## NaLaTe2O8 (I-4)
HSE results
calculated direct gap Eg^dir: 4.46 eV
mass per unit volume: 5.35 g/cc
E_compound − E_competing phases: 40 meV atom⁻¹

## Ba3Sc2O5F2 (I4/mmm)
r²SCAN results
total magnetic moment per atom: 0.00 μB per atom

## orthorhombic HfTcV (No. 74), (0 0 1) face
r²SCAN results
work function Φ: 3.80 eV

## triclinic La35Mo6O72Sc (No. 1)
r²SCAN results
mass per unit volume: 6.07 g/cc
E_compound − E_competing phases: 17 meV atom⁻¹
cohesive energy per atom: 6.77 eV per atom

## trigonal Cl14Cs6Mn3 (No. 143)
r²SCAN+U+rVV10 results
mass per unit volume: 3.01 g/cc
E_compound − E_competing phases: 73 meV atom⁻¹

## rhombohedral InO6Sc3 (No. 146), neutral v_O defect, O-rich conditions
r²SCAN results
E_f: 5.08 eV

## trigonal CdO6Sb2 (No. 162)
r²SCAN results
heat of formation: -1.54 eV per atom

## monoclinic As4Na2SnZn3 (No. 8)
r²SCAN results
compression modulus: 41 GPa